Simulation summary

Crystal & Symmetry & Case & Theory & Remark & Result \\
\hline
the gas-phase dissociation EtC≡CEt⁺ → CH3CH2CCCH2⁺ + CH3 & - & parent molecule: 3-hexyne & ωB97M-V//ωB97X-D3(BJ) & not checked against measurements & dissociation energy at 0 K 1.98 eV \\
amorphous InGaZnO$_4$ with 6.9 OH groups/nm² & - & Al atom (bonded to O and 2 C, and to O of the surface) of intact adsorbed AlMe2(OiPr), adsorbate coverage of 0.86 per nm² & HSE06 ΔSCF on r2SCAN+rVV10 geometries & its lab check passed, but had no case like this; one small patch, and a learned potential made the glass; the surface is metastable, as it has a lower form; its calibration, in a metal, may not carry over; a bond of the surface opens & core-level Al 2p3/2 binding energy (from the vacuum level of the adsorbate-free surface, calibrated to one measured line) 77.64 eV \\
dried amorphous SiO$_2$ slab with a free OH coverage of 1.4 per nm² and strained Si exposed at the surface & - & band of the antisymmetric deformation of CH3 bonded to Si (6 modes per cell) at the reacting site after the step O-H* + SiMe3(NMe2) → O-SiMe3* + HNMe2, computational cell 1.5 nm² in area & r2SCAN+rVV10 & not checked against measurements; one small patch, and a learned potential made the glass; the product may have lower forms & infrared intensity (per cell, field normal to the surface) 5.6 km/mol \\
Mo(110) (clean surface) & - & MoCl5 adsorbed on a full inhibitor layer of acetylacetone (enol) (bound by Hacac → C5H7O2* + ½ H2; 3.3 per nm²), 1.54 nm² of surface per supercell & transition-state theory on rev-vdW-DF2//r2SCAN+rVV10 & not checked against measurements; each molecule is taken to wait as the bound ion; the adsorbed precursor is ionized, so this holds only at about one per cell; with estimated vibrations & Arrhenius activation energy of molecular desorption (400 °C) 1.33 eV; log10 of the rate constant of molecular desorption in s⁻¹ (250 °C) 4.0; log10 of the rate constant of molecular desorption in s⁻¹ (400 °C) 6.9; log10 of the rate constant of molecular desorption in s⁻¹ (550 °C) 8.7 \\
CsCl-type GaRu & - & structure optimized with r2SCAN & r2SCAN + Boltzmann transport with a constant mean free path & this method missed its lab check & apparent carrier density from the size of the mean Hall coefficient at 295 K 4.32 ×10²² cm⁻³; Hall mobility at 295 K per nm of mean free path 2.48 cm²/(V s) \\
ruthenium (Ru) & P6$_3$/mmc, #194 & Al randomly substituted for Ru, 12.0 for every 100 atomic sites of the perfect crystal & PBEsol & - & typical distance from Al to the nearest Al 2.73 Å; typical distance from Al to the nearest Ru 2.62 Å; typical distance from Ru to the nearest Ru 2.60 Å \\
reaction OsOF(g) → OsF(g) + O(g) & - & - & r2SCAN-D4//ωB97X-D3(BJ) & not checked against measurements; includes a large, rough spin-orbit shift & bond dissociation energy at 0 K 5.95 eV \\
polar o-phase of HfO$_2$ (Pca2₁) & - & coherent with the (011) plane of the polar phase at +2% biaxial strain, in its own most stable orientation & r2SCAN+rVV10 & - & mean Bader charge of Hf 2.73 e; mean Bader charge of O -1.37 e \\
(2×1)-reconstructed Si(100) surface with each dimer atom capped by one H & - & Co atom (in C3CoNO4; bonded to 3 C and N) of reacted Co(CO)3(NO) (inserted into a surface Si-Si bond), adsorbate coverage of 0.85 per nm² & HSE06 ΔSCF on r2SCAN+rVV10 geometries & its lab check passed, but had no case like this; its calibration, in a metal, may not carry over; other products may be lower; less sure, as electrons probably drifted into a level that the hole pulls down; less sure for a transition metal in a compound & core-level Co 2p3/2 binding energy (from the vacuum level of the adsorbate-free surface, calibrated to one measured line) 785.52 eV \\
decomposition of adsorbed SiHOC(CF$_3$)(CHC(CF$_3$)(O)) to adsorbed hfac and SiH on Ir(211) & - & hfac: hexafluoroacetylacetonate & r2SCAN+rVV10//rev-vdW-DF2 & the same calculation in rev-vdW-DF2 missed its lab check & activation barrier from the adsorbed reactant 0.78 eV \\
amorphous Si$_3$N$_4$ surface with 4.3 NH$_2$ nm⁻² and 4.3 NH nm⁻² & - & RuO4 adsorbed on a full inhibitor layer of methanesulfonic acid (bound by MeSO3H + NH2* → CH3SO3* + NH3; 3.4 per nm²), less one molecule per cell,, A = 1.16 nm², P = 10 Pa & transition-state theory on r2SCAN+rVV10 & not checked against measurements; one patch of a glass that a learned potential made; the slab has a lower form; with estimated vibrations & log10 of the equilibrium fractional coverage by the intact molecule, ignoring reactions (250 °C) -5.3 \\
aqueous Si(OSiH$_3$)$_2$(OCH$_3$)-OSiH$_3$ + HF reaction (Si–O cleavage, SiO$_2$ cluster model) & - & 3 added explicit waters, c(etchant) = 1 mol/L, along the associative path & ωB97M-V/C-PCM//B3LYP-D4 & this method missed its lab check; in ωB97M-V/SMD it lies below a neighboring minimum, so is no barrier from that side & Gibbs energy of the second transition state relative to the separated reactants (H transfer, 25 °C) 50.7 kJ/mol; Gibbs energy of the third transition state relative to the separated reactants (Si-O breaks, 25 °C) 45.6 kJ/mol \\
O interstitial near the amorphous HfO$_2$/amorphous SiO$_2$ interface & - & 1.8 Å into the amorphous HfO2 from interface 2, bonded to 4 Hf at charge +2, bonded to 2 Hf + 1 Si at charge -2, Fermi level at the VBM of amorphous HfO2, against O2 molecules & HISS & one site in one model; includes a wider rearrangement of the stack; the defect moves or rebonds away from this site; not converged with the cell's size; its depth differs with its charge; not checked against measurements & formation energy (charge -2) 4.86 eV \\
Sn_N defect in a freestanding h-BN monolayer & - & - & r2SCAN+rVV10 + SOC & the conduction band edge is a weakly bound state; such values missed their lab check & transition level below conduction band (+1/0) 4.46 eV; transition level below conduction band (0/-1) 2.06 eV \\